Simulation summary

SiBr3Cl adsorbed on the Si-terminated TiSi(210) surface (b < c < a) | rev-vdW-DF2 (remark: this method missed its lab check on binding energies) | harmonic Gibbs free energy of adsorption at 10 Pa and 200 °C 0.55 eV | harmonic Gibbs free energy of adsorption at 10 Pa and 300 °C 0.81 eV | harmonic Gibbs free energy of adsorption at 10 Pa and 400 °C 1.06 eV
CuCl adsorbed on θ-CuAl2(001) with Al termination | r²SCAN+rVV10//rev-vdW-DF2 (remark: the same calculation in rev-vdW-DF2 missed its lab check on binding energies; some starts fell apart, so it may be short-lived) | harmonic Gibbs free energy of adsorption at 10 Pa and 200 °C -2.45 eV | harmonic Gibbs free energy of adsorption at 10 Pa and 300 °C -2.21 eV | harmonic Gibbs free energy of adsorption at 10 Pa and 400 °C -1.97 eV
SiI3CH2CHCH2 adsorbate on PtSi(011) with Si termination, indexed with axes b < a < c | r²SCAN+rVV10//rev-vdW-DF2 (remark: the same calculation in rev-vdW-DF2 missed its lab check on binding energies) | harmonic Gibbs free energy of adsorption at 10 Pa and 200 °C -0.77 eV | harmonic Gibbs free energy of adsorption at 10 Pa and 300 °C -0.44 eV | harmonic Gibbs free energy of adsorption at 10 Pa and 400 °C -0.11 eV
SiF3N(CH3)2 adsorbed on Co/Si-terminated CoSi(100) | rev-vdW-DF2 (remark: this method missed its lab check on binding energies) | harmonic Gibbs free energy of adsorption at 10 Pa and 200 °C 0.53 eV | harmonic Gibbs free energy of adsorption at 10 Pa and 300 °C 0.81 eV | harmonic Gibbs free energy of adsorption at 10 Pa and 400 °C 1.09 eV
CH3NC(CH3)NCH2 adsorbed on Ni/Si-terminated NiSi(111) | rev-vdW-DF2 (remark: this method missed its lab check on binding energies) | harmonic Gibbs free energy of adsorption at 10 Pa and 200 °C -1.67 eV | harmonic Gibbs free energy of adsorption at 10 Pa and 300 °C -1.35 eV | harmonic Gibbs free energy of adsorption at 10 Pa and 400 °C -1.03 eV
AlH2Cl/CoAl(110) with mixed Al/Co termination | optB88-vdW//rev-vdW-DF2 (remark: the same calculation in rev-vdW-DF2 missed its lab check on binding energies) | harmonic Gibbs free energy of adsorption at 10 Pa and 200 °C -2.15 eV | harmonic Gibbs free energy of adsorption at 10 Pa and 300 °C -1.92 eV | harmonic Gibbs free energy of adsorption at 10 Pa and 400 °C -1.68 eV
CH3CHCHCCH/IrAl(110) with mixed Al/Ir termination | r²SCAN+rVV10//rev-vdW-DF2 (remark: the same calculation in rev-vdW-DF2 missed its lab check on binding energies) | harmonic Gibbs free energy of adsorption at 10 Pa and 200 °C -1.71 eV | harmonic Gibbs free energy of adsorption at 10 Pa and 300 °C -1.39 eV | harmonic Gibbs free energy of adsorption at 10 Pa and 400 °C -1.07 eV
Mo(CH2CHCH2)Cp(CO)2 adsorbed on Mo(321) | rev-vdW-DF2 (remark: this method missed its lab check on binding energies; some starts fell apart, so it may be short-lived) | harmonic Gibbs free energy of adsorption at 10 Pa and 200 °C -4.30 eV | harmonic Gibbs free energy of adsorption at 10 Pa and 300 °C -3.95 eV | harmonic Gibbs free energy of adsorption at 10 Pa and 400 °C -3.61 eV
Ir(MeCp)(chd) adsorbed on Ir(211), chd: 1,3-cyclohexadiene | r²SCAN+rVV10//rev-vdW-DF2 (remark: the same calculation in rev-vdW-DF2 missed its lab check on binding energies; some starts fell apart, so it may be short-lived) | harmonic Gibbs free energy of adsorption at 10 Pa and 200 °C -4.12 eV | harmonic Gibbs free energy of adsorption at 10 Pa and 300 °C -3.80 eV | harmonic Gibbs free energy of adsorption at 10 Pa and 400 °C -3.48 eV
BH2N(C(CH3)(NCH3))(CH3) on Rh(111) | optB88-vdW//rev-vdW-DF2 (remark: the same calculation in rev-vdW-DF2 missed its lab check on binding energies) | harmonic Gibbs free energy of adsorption at 10 Pa and 200 °C -1.22 eV | harmonic Gibbs free energy of adsorption at 10 Pa and 300 °C -0.90 eV | harmonic Gibbs free energy of adsorption at 10 Pa and 400 °C -0.59 eV
Ti(C6H6)2/TiN(100) with mixed N/Ti termination | optB88-vdW//rev-vdW-DF2 (remark: the same calculation in rev-vdW-DF2 missed its lab check on binding energies) | harmonic Gibbs free energy of adsorption at 10 Pa and 200 °C 0.20 eV | harmonic Gibbs free energy of adsorption at 10 Pa and 300 °C 0.46 eV | harmonic Gibbs free energy of adsorption at 10 Pa and 400 °C 0.71 eV
Al(CH3)3 adsorbed on Ru(0001) | r²SCAN+rVV10//rev-vdW-DF2 (remark: the same calculation in rev-vdW-DF2 missed its lab check on binding energies; some starts fell apart, so it may be short-lived) | harmonic Gibbs free energy of adsorption at 10 Pa and 200 °C -0.96 eV | harmonic Gibbs free energy of adsorption at 10 Pa and 300 °C -0.68 eV | harmonic Gibbs free energy of adsorption at 10 Pa and 400 °C -0.39 eV
Al(CH3)Br2 adsorbed on Al-terminated γ-TiAl(110) | r²SCAN+rVV10//rev-vdW-DF2 (remark: the same calculation in rev-vdW-DF2 missed its lab check on binding energies; some starts fell apart, so it may be short-lived; the slab's lower magnetic state isn't used) | harmonic Gibbs free energy of adsorption at 10 Pa and 200 °C -0.59 eV | harmonic Gibbs free energy of adsorption at 10 Pa and 300 °C -0.32 eV | harmonic Gibbs free energy of adsorption at 10 Pa and 400 °C -0.06 eV
H2O2_ads on nickel (111) | rev-vdW-DF2 (remark: this method missed its lab check on binding energies) | harmonic Gibbs free energy of adsorption at 10 Pa and 200 °C 0.53 eV | harmonic Gibbs free energy of adsorption at 10 Pa and 300 °C 0.75 eV | harmonic Gibbs free energy of adsorption at 10 Pa and 400 °C 0.97 eV
CO2 adsorbed on the Si-terminated NbSi2(10-12) surface | r²SCAN+rVV10//rev-vdW-DF2 (remark: the same calculation in rev-vdW-DF2 missed its lab check on binding energies; the surface itself rearranges; some starts fell apart, so it may be short-lived) | harmonic Gibbs free energy of adsorption at 10 Pa and 200 °C 0.49 eV | harmonic Gibbs free energy of adsorption at 10 Pa and 300 °C 0.73 eV | harmonic Gibbs free energy of adsorption at 10 Pa and 400 °C 0.96 eV
SiH4 on CsCl-structured RuSi(110), mixed Ru/Si termination | rev-vdW-DF2 (remark: this method missed its lab check on binding energies; some starts fell apart, so it may be short-lived) | harmonic Gibbs free energy of adsorption at 10 Pa and 200 °C -0.43 eV | harmonic Gibbs free energy of adsorption at 10 Pa and 300 °C -0.19 eV | harmonic Gibbs free energy of adsorption at 10 Pa and 400 °C 0.04 eV